Simulation summary

At the r²SCAN+rVV10 level, the reaction Ta(NMe2)5 → Ta(NMe2)4* + NMe2* (dissociative adsorption) on bare wurtzite ZnO(10-10) (1.34 nm² cell) (remark: crowded by its periodic images) shows a ZPE correction to the activation barrier, relative to the adsorbed state of -0.01 eV and a ΔE_ZPE of the TS with respect to the separated reactants of -0.04 eV. According to LAK on r²SCAN geometries, an O atom (bonded to 4 In; 3.38 Å from the defect) at interstitial H (charge -1; as a hydroxyl; nearest metals In at 2.5 Å, In at 2.6 Å, In at 2.8 Å, In at 2.8 Å and In at 3.0 Å) in amorphous In2O3 (remark: such values missed their lab check; a learned potential made the glass; it may ionize in a larger cell; metals trap two of the electrons, and in HSE06 such forms are almost never as stable as charge +1; includes a lasting rearrangement of the glass; the sign means little, as η is near 1) has a ¹⁷O QCC (C_Q) of 1.47 MHz. According to HSE06-D3(BJ)//r²SCAN+rVV10, the reaction Al* + 3 F* + 2 THF(g) → Al vacancy + AlF3(THF)2(g) at a top Al atom (originally bonded to 6 F) on 6-fold site of α-AlF3(01-12) (1.92 nm^2 surface supercell) (remark: not checked against measurements) has an overall reaction energy per removed atom of 2.95 eV. According to DFT (r2SCAN), Ge dissolved in orthorhombic TiSi2 (Cmcm) (chemical-potential range limited by precipitation of the pure elements or by vacancies forming spontaneously, without other compounds as competing phases) (remark: not checked against measurements) has an activation energy for interstitial diffusion at equilibrium under Ti-rich conditions, referenced to the most stable site of 6.54 eV and an activation energy for interstitial diffusion at equilibrium under Si-rich conditions, referenced to the most stable site of 5.83 eV. According to PBEsol ΔSCF on r²SCAN+rVV10 geometries, a Sn atom (in C3H10NOSn; bonded to O, C and N, and to 2 O of the surface) of the adsorbed product of the step O-SnMe(NMe2)2* + H2O → O-SnMe(NMe2)(OH)* + HNMe2 (earlier: SnMe(NMe2)3 binds at O-H and loses NMe2 as HNMe2) on amorphous InGaZnO4 with 6.9 OH per nm² (coverage 0.86 per nm²) (remark: not checked against measurements; one small patch, and a learned potential made the glass; the surface is metastable, as it has a lower form; the product may have lower forms) has a core-level Sn 3d5/2 binding-energy shift (relative to Sn bonded to 3 N and C in gaseous SnMe(NMe2)3) of 0.04 eV. At the r²SCAN+rVV10//rev-vdW-DF2 level, the surface step chd* → cyclo[CH2CHCHCHCHCH]* + H* on the Ru(0001) surface carrying 7.9 preadsorbed CO per nm² (1.02 nm² cell, chd: 1,3-cyclohexadiene) (remark: the same calculation in rev-vdW-DF2 missed its lab check on clean surfaces' barriers; any barrier to entering the layer is left out) shows an apparent activation energy relative to the gas-phase reactant of -2.07 eV. According to ωB97M-V//ωB97X-D3(BJ), the gas-phase oxidative addition of HI to Ir(CH2CHCH2)(CO)3 to form IrH(CH2CHCH2)I(CO)3 (remark: this method missed its lab check on activation energies; part of the path wasn't followed, so the barrier may be higher) has an activation enthalpy ΔH‡ at 298 K for the singlet pathway from isolated reactants of 46.2 kJ mol⁻¹. According to harmonic transition-state theory on r²SCAN+rVV10//rev-vdW-DF2, TaNI4* + H* → TaNI3* + HI* on the N-terminated ε-TaN(10-11) surface (remark: the same calculation in rev-vdW-DF2 missed its lab check on barriers; the path's real top is probably higher; only an estimate, as no saddle converged) has a log10 of the backward rate constant in site⁻¹ s⁻¹ at 300 °C and unit coverages of 0.4. At the r²SCAN on r²SCAN+rVV10 geometries level, a surface Ge atom (bonded to 4 Ge, and to Zr of the adsorbate; 1.7 Å below the adsorbate-free surface's top heavy atom) beside the adsorbed product of the step Zr(NMe2)4 → Zr(NMe2)3* + NMe2* on bare Ge(100), with buckled dimers (p(2×2)) (coverage 0.78 per nm²) (remark: the product may have lower forms) shows a net Bader charge of the germanium atom in the ground state of -0.22 e and a Bader charge of Ge with the core hole (hole charge included) of -0.53 e. At the r²SCAN on HSE06 geometries level, the Ge-Ge pair (Ge_La–Ge_La) in hexagonal La2O3 (q = -1, S = 1/2, approximately C1 symmetry) (remark: this charge is never the stable one) shows a total germanium spin population of 0.49 electrons, a total lanthanum spin population of 0.05 electrons and a total oxygen spin population of 0.46 electrons. According to ωB97M-V/SMD//B3LYP-D4, Si–N bond cleavage in Si(NHSiH3)2(NH2)-NHSiH3 (a silicon nitride cluster model) by HF2⁻ with NH4⁺ in aqueous solution (with 3 extra water molecules treated explicitly, 1 mol L⁻¹ preassembled etchant, via an associative pathway) (remark: this method missed its lab check) has an electronic energy of the entrance-channel complex relative to the separated-reactant asymptote of -62.5 kJ mol⁻¹, an electronic energy of the Si–F bond-forming first transition state with respect to the separated reactants of -52.0 kJ mol⁻¹, an electronic energy of intermediate 1 (adduct) referenced to the infinitely separated reactants of -114.0 kJ mol⁻¹, an electronic energy of the hydrogen-transfer transition state (TS2) referenced to the infinitely separated reactants of -75.0 kJ mol⁻¹, a ΔE_elec of INT2 (adduct) vs. separated reactants of -82.5 kJ mol⁻¹ and an electronic energy of the third transition state (hydrogen transfer) with respect to the separated reactants of -58.2 kJ mol⁻¹. At the DFT (PBEsol) level, the band of the Si-H stretch of SiH bonded to Ge and two Si (one mode per cell) at the reacting site after the step SiH3Cl(g) → SiH2Cl* + H* (at the two atoms of one dimer (bare Si and bare Ge)) on (2×1) reconstruction of clean Si(001) (supercell cross-section 2.4 nm²) (remark: not checked against measurements; the product may have lower forms) shows an IR intensity per cell with the field normal to the surface of 7.6 km/mol. At the PBEsol ΔSCF on r²SCAN+rVV10 geometries level, a C atom (in a molecule with no bond to the surface; bonded to 2 H and 2 C) of intact adsorbed Si(nPr)(OMe)3 on Si3N4(0001) (β phase, NH2: 6.0 nm⁻², NH: 6.0 nm⁻²) (surface concentration Γ = 0.67 nm⁻²) (remark: not checked against measurements) shows a core-level C 1s binding-energy shift (relative to C bonded to 2 H and 2 C in gaseous Si(nPr)(OMe)3) of -0.85 eV. At the ωB97X-D3(BJ) level, the reactant complex of the gas-phase protolysis NbH3Cp2 + HCOOH → NbH2(HCOO)Cp2 + H2 (singlet) shows a H–H distance (bond formed in the reaction) of 1.55 Å and a MBO(H–H) for the bond made in the reaction of 0.10. According to HSE06 on r²SCAN geometries, an In atom (bonded to 5 O; 3.71 Å from the defect) at interstitial H (charge -1; as H on metal; nearest metals In at 1.8 Å, In at 1.9 Å, Zn at 2.9 Å, Zn at 3.0 Å and Zn at 3.2 Å) in amorphous In-Zn mixed oxide with a molar In-to-Zn ratio of 1:1 (remark: such values missed their lab check, which had only other elements; a learned potential made the glass; usually not the lowest form at this charge) has a ¹¹⁵In nuclear quadrupole coupling constant (C_Q) of 139 MHz. According to HSE06 + one-dimensional multiphonon theory, the vacancy-Ba pair (Va_O–Ba_Hf) in monoclinic HfO2 (P21/c) (3-fold Hf-coordinated O site, mean distance 2.08 Å, total magnetic moment 1 μB for q = +1 and 0 μB for q = 0) (remark: one charge is never the lowest (negative U); the host also self-traps holes; from an extrapolated curve; near or past the s-wave limit, so it only shows fast capture; such values missed their lab check badly, and real capture can be far faster) has a direct multiphonon-emission cross section for valence-band hole capture at 300 K, q = 0 of 2.9e-14 cm², a direct multiphonon-emission cross section for valence-band hole capture at 150 K, q = 0 of 3.5e-14 cm², a direct multiphonon-emission cross section for valence-band hole capture at 450 K, q = 0 of 2.6e-14 cm², a C_p (300 K, direct multiphonon capture, defect charge q = 0 before capture) of 1.9e-07 cm³/s and an E_a(σ_p) near 300 K, q = 0 before capture of -0.01 eV.